r2SCAN+U gives trigonal SrZnCoF6 (No. 163) a Sr RMS displacement per axis at 298 K of 0.099 Å, a Zn RMS displacement per axis at 298 K of 0.099 Å, a Co RMS displacement per axis at 298 K of 0.098 Å and a F RMS displacement per axis at 298 K of 0.131 Å.

r²SCAN gives tetragonal rubidium tetraperoxoniobate (No. 121) a Rb RMS displacement per axis at 298 K of 0.161 Å, a Nb RMS displacement per axis at 298 K of 0.101 Å and an O RMS displacement per axis at 298 K of 0.143 Å.

r²SCAN gives orthorhombic strontium lutetium oxide (No. 62) a Sr RMS displacement per axis at 298 K of 0.076 Å, a Lu RMS displacement per axis at 298 K of 0.062 Å and an O RMS displacement per axis at 298 K of 0.076 Å.

r²SCAN gives MnP-type PtGe (Pnma) a Pt RMS displacement per axis at 298 K of 0.079 Å and a Ge RMS displacement per axis at 298 K of 0.076 Å.

r²SCAN gives orthorhombic CuSnSbS4 (No. 74) a Cu RMS displacement per axis at 298 K of 0.128 Å, a Sn RMS displacement per axis at 298 K of 0.106 Å, a Sb RMS displacement per axis at 298 K of 0.118 Å and a S RMS displacement per axis at 298 K of 0.104 Å.

r2SCAN+rVV10 gives orthorhombic ordered Ba0.2Sr0.8S (No. 71) a Ba RMS displacement per axis at 298 K of 0.090 Å, a Sr RMS displacement per axis at 298 K of 0.092 Å and a S RMS displacement per axis at 298 K of 0.095 Å.

r²SCAN predicts that orthorhombic Th2B2C3 (No. 58) has a Th RMS displacement per axis at 298 K of 0.059 Å, a B RMS displacement per axis at 298 K of 0.073 Å and a C RMS displacement per axis at 298 K of 0.074 Å.

r²SCAN predicts that V3CP (Cmcm) has a V RMS displacement per axis at 298 K of 0.062 Å, a C RMS displacement per axis at 298 K of 0.062 Å and a P RMS displacement per axis at 298 K of 0.062 Å.

r²SCAN gives ZrTiO4 (P2/c) a Zr RMS displacement per axis at 298 K of 0.058 Å, a Ti RMS displacement per axis at 298 K of 0.058 Å and an O RMS displacement per axis at 298 K of 0.072 Å.

r²SCAN gives MgZn3Se4 (P-43m) a Mg RMS displacement per axis at 298 K of 0.115 Å, a Zn RMS displacement per axis at 298 K of 0.117 Å and a Se RMS displacement per axis at 298 K of 0.102 Å.

r2SCAN+U gives rhombohedral BiFe(BO3)2 (No. 148) a Bi RMS displacement per axis at 298 K of 0.078 Å, a Fe RMS displacement per axis at 298 K of 0.068 Å, a B RMS displacement per axis at 298 K of 0.074 Å and an O RMS displacement per axis at 298 K of 0.088 Å.

r²SCAN gives orthorhombic ZrSn2 (No. 70) a Zr RMS displacement per axis at 298 K of 0.072 Å and a Sn RMS displacement per axis at 298 K of 0.081 Å.

r²SCAN predicts that AlH3 (Fd-3m) has an Al RMS displacement per axis at 298 K of 0.090 Å and a H RMS displacement per axis at 298 K of 0.157 Å.

r²SCAN predicts that trigonal Ir3Si2 (No. 164) has an Ir RMS displacement per axis at 298 K of 0.056 Å and a Si RMS displacement per axis at 298 K of 0.064 Å.

r²SCAN gives rhombohedral Ni3Sn4 (No. 166) a Ni RMS displacement per axis at 298 K of 0.083 Å and a Sn RMS displacement per axis at 298 K of 0.082 Å.

r2SCAN+rVV10 predicts that HgCd3Te4 (P-43m) has a Hg RMS displacement per axis at 298 K of 0.187 Å, a Cd RMS displacement per axis at 298 K of 0.161 Å and a Te RMS displacement per axis at 298 K of 0.139 Å.

r²SCAN predicts that rhombohedral CaLaNS (No. 160) has a Ca RMS displacement per axis at 298 K of 0.096 Å, a La RMS displacement per axis at 298 K of 0.074 Å, a N RMS displacement per axis at 298 K of 0.097 Å and a S RMS displacement per axis at 298 K of 0.086 Å.

r²SCAN predicts that hexagonal Zr2NiP2 (No. 194) has a Zr RMS displacement per axis at 298 K of 0.066 Å, a Ni RMS displacement per axis at 298 K of 0.069 Å and a P RMS displacement per axis at 298 K of 0.065 Å.

r²SCAN gives MnFe4SiB2 (I4/mcm) a Mn RMS displacement per axis at 298 K of 0.055 Å, a Fe RMS displacement per axis at 298 K of 0.062 Å, a Si RMS displacement per axis at 298 K of 0.060 Å and a B RMS displacement per axis at 298 K of 0.068 Å.

r²SCAN predicts that orthorhombic Sc5As4Te (No. 71) has a Sc RMS displacement per axis at 298 K of 0.084 Å, an As RMS displacement per axis at 298 K of 0.075 Å and a Te RMS displacement per axis at 298 K of 0.076 Å.

r2SCAN+rVV10 gives BeGeSb2 (I-42d) a Be RMS displacement per axis at 298 K of 0.103 Å, a Ge RMS displacement per axis at 298 K of 0.093 Å and a Sb RMS displacement per axis at 298 K of 0.091 Å.

r2SCAN+U gives SrCrP2O7 (P21/c) a Sr RMS displacement per axis at 298 K of 0.090 Å, a Cr RMS displacement per axis at 298 K of 0.082 Å, a P RMS displacement per axis at 298 K of 0.074 Å and an O RMS displacement per axis at 298 K of 0.097 Å.

r²SCAN predicts that rhombohedral Zr2Ru3Sb2 (No. 160) has a Zr RMS displacement per axis at 298 K of 0.060 Å, a Ru RMS displacement per axis at 298 K of 0.058 Å and a Sb RMS displacement per axis at 298 K of 0.061 Å.

r²SCAN gives monoclinic Ba5Ru2O9(O2) (No. 15) a Ba RMS displacement per axis at 298 K of 0.093 Å, a Ru RMS displacement per axis at 298 K of 0.068 Å and an O RMS displacement per axis at 298 K of 0.124 Å.

r²SCAN gives orthorhombic lithium orthovanadate (No. 62) a Li RMS displacement per axis at 298 K of 0.113 Å, a V RMS displacement per axis at 298 K of 0.076 Å and an O RMS displacement per axis at 298 K of 0.096 Å.

r²SCAN predicts that monoclinic KCr5S8 (No. 12) has a K RMS displacement per axis at 298 K of 0.222 Å, a Cr RMS displacement per axis at 298 K of 0.077 Å and a S RMS displacement per axis at 298 K of 0.080 Å.

r2SCAN+rVV10 gives tetragonal AgCd2AlTe4 (No. 121) an Ag RMS displacement per axis at 298 K of 0.177 Å, a Cd RMS displacement per axis at 298 K of 0.152 Å, an Al RMS displacement per axis at 298 K of 0.122 Å and a Te RMS displacement per axis at 298 K of 0.129 Å.

r2SCAN+rVV10 predicts that orthorhombic BaErAgSe3 (No. 63) has an Ag RMS displacement per axis at 298 K of 0.121 Å, a Ba RMS displacement per axis at 298 K of 0.111 Å, an Er RMS displacement per axis at 298 K of 0.092 Å and a Se RMS displacement per axis at 298 K of 0.097 Å.

r2SCAN+U predicts that rhombohedral SrNi2(AsO4)2 (No. 148) has a Sr RMS displacement per axis at 298 K of 0.133 Å, a Ni RMS displacement per axis at 298 K of 0.074 Å, an As RMS displacement per axis at 298 K of 0.069 Å and an O RMS displacement per axis at 298 K of 0.094 Å.

r²SCAN gives double perovskite LiLa2SbO6 a Li RMS displacement per axis at 298 K of 0.129 Å, a La RMS displacement per axis at 298 K of 0.077 Å, a Sb RMS displacement per axis at 298 K of 0.061 Å and an O RMS displacement per axis at 298 K of 0.089 Å.

r²SCAN predicts that hexagonal Sc4SbN3 (No. 194) has a Sc RMS displacement per axis at 298 K of 0.060 Å, a Sb RMS displacement per axis at 298 K of 0.073 Å and a N RMS displacement per axis at 298 K of 0.065 Å.

r²SCAN predicts that cubic CuGaCr4Se8 (No. 216) has a Cu RMS displacement per axis at 298 K of 0.104 Å, a Ga RMS displacement per axis at 298 K of 0.085 Å, a Cr RMS displacement per axis at 298 K of 0.080 Å and a Se RMS displacement per axis at 298 K of 0.082 Å.